Calculated properties

## pyrochlore calcium pyrotantalate, biaxial ε∥ = -0.75%, (111) plane
DFT-PBEsol results
a: 10.39 Å
crystal density: 6.571 g/cc
mean nearest-neighbour distance: 2.044 Å
shortest O–X distance (X in the first shell): 1.964 Å
maximum first-shell bond length around oxygen: 2.257 Å
(111) out-of-plane strain: 0.407 %
experiment: unstrained Ca2Ta2O7 (pyrochlore, Fd-3m): a = 10.42 Å

## Mo2SSe3 (P-6m2)
PBE+D3(BJ) results
a: 3.244 Å
c lattice constant: 25.13 Å
crystal density: 6.684 g/cc
mean nearest-neighbour distance: 2.496 Å

## orthorhombic C1 N7 Ti8 (Cmmm)
DFT-r2SCAN results
a: 6.010 Å
cell length b: 12.03 Å
c lattice constant: 4.250 Å
crystal density: 5.330 g/cc
mean nearest-neighbour distance: 2.117 Å
shortest Ti–X distance (X in the first shell): 2.107 Å

## monoclinic Ni2 Pt1 Si4 Zr1 (Pm)
DFT-r2SCAN results
a: 5.100 Å
cell length b: 3.524 Å
c lattice constant: 6.685 Å
crystal density: 7.361 g/cc
mean nearest-neighbour distance: 2.363 Å
β (conventional cell): 104.3 °